| Crystal | Symmetry | measured | Method | Remark | Result |
|---|---|---|---|---|---|
| RbTbZn2S4 | P-3m1 | - | HSE06 | 4f levels left out | calculated minimum direct band gap 3.16 eV |
| triclinic PdPt2I6 | P-1 | - | HSE06 | - | calculated minimum direct band gap 1.57 eV |
| orthorhombic potassium trisulfide | Cmc21 | density 2.12 g/cm³ (directly measured, not X-ray density) | HSEsol | - | calculated minimum direct band gap 2.41 eV; ρ 2.20 g/cm³; ΔE vs. competing phases -22 meV per atom |
| trigonal RbSc(SO4)2 | P-3m1 | - | HSE06 | - | calculated minimum direct band gap 6.22 eV |
| monoclinic RuAsTe | P21/c | - | HSE06 | - | calculated minimum direct band gap 1.14 eV |
| YSeF | Cmcm | - | r²SCANh | - | calculated minimum direct band gap 3.86 eV; ρ 4.73 g/cm³; ΔE vs. competing phases 12 meV per atom |
| orthorhombic K2MnO2 | Immm | - | r2SCAN | - | calculated minimum direct band gap 2.08 eV |
| Co2IBr5 | P41212 | - | HSE06 | - | calculated minimum direct band gap 2.41 eV; calculated fundamental gap including spin–orbit effects 2.22 eV |